* Ta$_3$ZrSiGe$_3$Te$_4$ [Cm]: r²SCAN+D3(BJ) average distance d$_{avg}$ from Si to the 8 nearest atoms 2.618 Å, average distance d$_{avg}$ from Ge to the 8 nearest atoms 2.634 Å
* Cu$_3$AuO$_2$ [P2]: r2SCAN meta-GGA formation energy from the elements -0.37 eV per atom
* GaTa$_2$C [R3m]: DFT (PBEsol) C$_{13}$ 148.3 GPa, C$_{33}$ 337.2 GPa, C$_{44}$ 148.4 GPa, VRH Poisson's ratio 0.250, speed of sound (longitudinal, polycrystalline) 5.374 km s⁻¹, polycrystalline shear wave velocity 3.102 km s⁻¹
* BeGePAs [I212121], on the lattice of BeSnPAs: HSE06 hybrid DFT computed minimum direct band gap 1.965 eV